Q: What does optB88-vdW//r²SCAN+rVV10 give for tetrakis(dimethylamido)titanium adsorbed on non-crystalline Al2O3 with 7.2 surface OH groups per square nanometer (slab cell with a surface area of 1.11 nm²) (remark: not checked against measurements; one patch of a glass that a learned potential made; the slab has a lower form)?
A: The molecular adsorption energy (negative if bound) is -1.73 eV.

Q: What does DD-PBE0 on r²SCAN+rVV10 geometries give for Sn-substituted rutile TiO2 (1 Sn_Ti per 8-f.u. cell) (P1 phase, epitaxially strained in the (101) plane to match MoO2) (remark: not checked against measurements; for one orientation of the dopants)?
A: The calculated band gap is 3.5 eV.

Task: estimate the HSE06 result for an O vacancy near the interface of amorphous Al2O3 on amorphous In3GaZn2O8 (1.1 Å into the amorphous In3GaZn2O8 from interface 1, at a site bonded to 1 Ga + 1 In + 1 Zn) (remark: one site in one model; one charge is only metastable; the glass itself may hold the carrier; includes a wider rearrangement of the stack; not converged with the cell's size; this method missed its lab check).
Answer: transition level above valence band of amorphous In3GaZn2O8 (+1/0) 2.84 eV, transition level below conduction band of amorphous In3GaZn2O8 (+1/0) -0.58 eV, transition level above valence band of amorphous Al2O3 (+1/0) 2.68 eV and transition level below conduction band of amorphous Al2O3 (+1/0) 2.76 eV

Q: What does rev-vdW-DF2//r²SCAN+rVV10 give for the reaction SiH3CH3(g) → SiH2CH3* + H* (dissociative adsorption) at the two atoms of one dimer (bare Si and bare Si) on bare Si(001)(2×1) in a four-dimer periodic model (lateral cell area of 1.18 nm²) (remark: r2SCAN+rVV10 missed its lab check on barriers)?
A: The activation barrier (from the adsorbed state) is 0.36 eV, the transition-state energy (relative to the separated reactants) is -0.20 eV, the reverse barrier is 1.93 eV and the overall barrier (largest rise from any state to a later one) is 0.36 eV.

Q: What does PBEsol give for cubic copper [Fm-3m, #225] ([210] tensile deformation with full transverse and shear relaxation)?
A: The true tensile stress (at 1% tensile strain) is 1.23 GPa, the true tensile stress (at 2.5% tensile strain) is 3.01 GPa, the true tensile stress (at 5% tensile strain) is 5.40 GPa, the true tensile stress (at 6.2% tensile strain) is 6.03 GPa, the true tensile stress (at 7.5% tensile strain) is 6.32 GPa and the true tensile stress (at 8.8% tensile strain) is 6.11 GPa.

Task: estimate the ωB97X-D3(BJ) result for the activated complex through which SiH2Cl2 oxidatively adds to CuI in the gas phase to yield Cu(SiH2Cl)ClI (reaction path with spin multiplicity 3).
Answer: magnitude of the imaginary frequency 72 cm-1, Cu-Cl distance (additional bond between the two reactants) 2.47 Å, Cu-Cl Mayer bond order (additional bond between the two reactants) 0.32, total Hirshfeld charge on the first reactant's atoms 0.25 e and net spin population on the first reactant's atoms 0.97

Task: estimate the r²SCAN-D4/SMD//B3LYP-D4 with no outer waters and a literature proton hydration energy result for the loss of one H⁺ and 2 H2O from [Zr(OH)2(H2O)6]²⁺ to give [Zr(OH)3(H2O)3]⁺ in aqueous solution (remark: the same calculation in ωB97M-V/SMD missed its lab check; the method's mean absolute error on like measurements is 4.0 log units).
Answer: pKa at 25 °C -3.5

Task: estimate the RPBE//rev-vdW-DF2 result for the reaction Al(CH3CH(CH2)CH3)3* → Al(CH3CH(CH2)CH3)2* + CH3CH(CH2)CH3* on Al-terminated RuAl(100) (remark: this method puts whole depositions too far uphill).
Answer: reaction energy (each species adsorbed separately) -0.33 eV

Task: estimate the ωB97M-V//ωB97X-D3(BJ) result for gaseous Ru(C6H6)(chd) (name: (benzene)(1,3-cyclohexadiene)ruthenium).
Answer: Ru 4d share of the orbital emptied by vertical ionization 49 %, C 2p share of the orbital emptied by vertical ionization 43 % and root-mean-square radius of the orbital emptied by vertical ionization 1.9 Å

Q: What does ωB97X-D3(BJ) give for gaseous In(OH2) (name: aquaindium)?
A: The Hirshfeld charge on the In atom is -0.12 e, the Hirshfeld charge on the aqua ligand is 0.12 e, the Hirshfeld spin population on the In atom is 0.97 and the Hirshfeld spin population on the aqua ligand is 0.03.

Q: What does r²SCAN+rVV10 give for a C atom (bonded to 2 H and 2 C; C-C 1.53 to 1.54 Å) of intact adsorbed BuPO3H2 on hydroxylated monoclinic HfO2(-111), with 2.3 terminal OH and 2.3 bridging OH per nm² (coverage 0.76 per nm²) (remark: at best metastable, as a reacted form is lower)?
A: The shortest bond length C-H is 1.09 Å, the longest bond length C-H is 1.10 Å and the height above the adsorbate-free surface's top heavy atom is 3.0 Å.

Task: estimate the r2SCAN result for interstitial N in monoclinic ZrO2 [P21/c] (charge +3).
Answer: Bader charge of O (mean over 2 atoms 1.3 Å from the defect's centre) -0.74 e, Bader charge of O (one atom 2.4 Å from the defect's centre) -1.32 e, Bader charge of Zr (one atom 2.5 Å from the defect's centre) 2.67 e, Bader charge of O (mean over 2 atoms 2.5 Å from the defect's centre) -1.28 e, Bader charge of Zr (one atom 2.7 Å from the defect's centre) 2.60 e and Bader charge of O (one atom 2.7 Å from the defect's centre) -1.36 e

Q: What does HSE06 give for B at an interstitial site (B(i)) in 4H-carborundum [P6_3mc, #186] (4H polytype, charge +2, spin 1/2, about C3v symmetry, nucleus: B with 3 C at 1.66 to 1.67 Å and 3 Si at 2.15 Å, part of the defect and with the most spin) (remark: in a test radical the isotropic part was over 25% off the all-electron value)?
A: The principal ¹¹B hyperfine value (smallest in size) is 220 MHz, the principal ¹¹B hyperfine value (middle in size) is 220 MHz, the principal ¹¹B hyperfine value (largest in size) is 306 MHz and the core-polarization part of the isotropic ¹¹B hyperfine coupling is -35.0 MHz.

Q: What does r2SCAN give for Au at the Ga position (AuGa) in α-gallium sesquioxide [R-3c, #167]?
A: The Bader charge of the Au atom (defect charge +2) is 1.71 e, the Bader charge of the Au atom (defect charge +1) is 1.47 e, the Bader charge of the Au atom (defect charge 0) is 1.22 e, the Bader charge of the Au atom (defect charge -1) is 0.89 e and the Bader charge of the Au atom (defect charge -2) is 0.44 e.

Q: What does r²SCAN+rVV10 give for the reaction Si-CH3 + HF → Si-F + CH4 of one molecule with one Si-CH3 bond in OSG (SiCOH) with one methyl group per Si atom (modeled as Si22C22O33H66) (single site chosen for a low-energy product: bond length 1.85 Å, Si under attack with 3 O and 1 C neighbors, departing C with 3 H and 1 Si neighbors and angles to the bond of 110°, 110° and 113°) (remark: the glass is a bond-switching model)?
A: The zero-point correction to the energy of the molecule beside the bond before it reacts (relative to the free gas and the empty glass) is 0.08 eV, the zero-point correction to the transition-state energy (relative to the free gas and the empty glass) is -0.01 eV and the zero-point correction to the reaction energy (from the free gas and the empty glass, with the by-product removed to the gas) is 0.03 eV.

Q: What does optB88-vdW//rev-vdW-DF2 give for the reaction CH3O* → HCHO* + H* on Si-terminated CoSi2(111) (remark: not checked against measurements)?
A: The reaction energy (each species adsorbed separately) is 0.52 eV.

Q: What does r²SCAN ΔSCF give for a Zn atom (neighbours O at 1.97, 1.98, 2.11, 2.12 and 2.20 Å; nearest metal Zn at 2.83 Å) in InGaZnO4 with an amorphous structure (undefected host, quenched structure no. 7) (remark: not checked against measurements; a learned potential made the glass)?
A: The core-level Zn 2p binding-energy shift (relative to its element's mean in the defect-free film) is -0.26 eV.

Q: What does HSE06 on r²SCAN geometries give for a Ga atom (bonded to 5 O; 3.84 Å from the defect) at an O vacancy holding two H (charge +2; as one H on metal and a hydroxyl; the missing O was bonded to 2 Ga and 2 Zn; nearest metals Ga at 1.8 Å, Zn at 2.2 Å, Ga at 2.3 Å, Zn at 2.5 Å and Ga at 3.2 Å) in a-GaZnO (Ga:Zn = 5:1) (remark: such values missed their lab check; a learned potential made the glass)?
A: The quadrupole coupling C_Q of ⁷¹Ga is -25.5 MHz.

Q: What does CCSD(T)//ωB97X-D3(BJ) give for the SiFCl2 + Cl⁻ channel of DEA to gaseous SiFCl3 (remark: not checked against measurements)?
A: The thermochemical threshold energy at 0 K is 1.30 eV.

Task: estimate the PBEsol result for cadmium-doped HfO2, monoclinic P21/c polymorph, 6.25% cation-site substitution, 3.12% of O sites vacant as compensation (stress-free, Hf30Cd2O62 SQS supercell, one configuration) (remark: not checked against measurements).
Answer: mean optical permittivity 4.89

Task: estimate the r²SCAN + T-matrix and Boltzmann transport result for Sr at the Mg position (SrMg) in magnesium monoxide (zero net charge) (remark: this method missed its lab check).
Answer: threshold defect concentration (lowering the lattice thermal conductivity at 300 K by 10%) 2.2e+19 cm⁻³ and threshold defect concentration (lowering the lattice thermal conductivity at 300 K by 50%) 3.9e+20 cm⁻³

Task: estimate the B3LYP-D4/C-PCM result for the second transition state in the aqueous cleavage of the Si-H bond of Si(OSiH3)3-H (a cluster model of silicon's native oxide) by HF with H3O⁺ (3 further explicit waters, etchant at 1 mol/L, its parts already together, associative path; at this point: Si-H breaks and H transfer).
Answer: Si-H distance (bond to the leaving group) 1.657 Å and magnitude of the imaginary frequency 698 cm-1

Task: estimate the PBEsol (partly with r²SCAN force constants) + T-matrix and Boltzmann transport result for P on Al's site in AlSb [F-43m] (neutral, 1e20 defects/cm³, 300 K, relaxation-time approximation) (remark: the same calculation in r2SCAN missed its lab check; from a small supercell, whose images affect the defect strongly).
Answer: phonon frequency (below which 50% of the heat is carried) 1.7 THz and phonon mean free path (below which 50% of the heat is carried) 120 nm

Q: What does PBEsol on r²SCAN+rVV10 geometries give for a shorted capacitor of polar (Pca21) ZrO2 (001) between Zr(0001) electrodes (8 cation planes thick, hcp Zr strained to fit the film, abrupt single-domain model, polarization counted from cubic fluorite) (remark: not checked against measurements; the electrode is strained by up to 6.2%; an electrode reconstructed)?
A: The out-of-plane electric field in the film (negative if it opposes the polarization) is 1.1 MV/cm.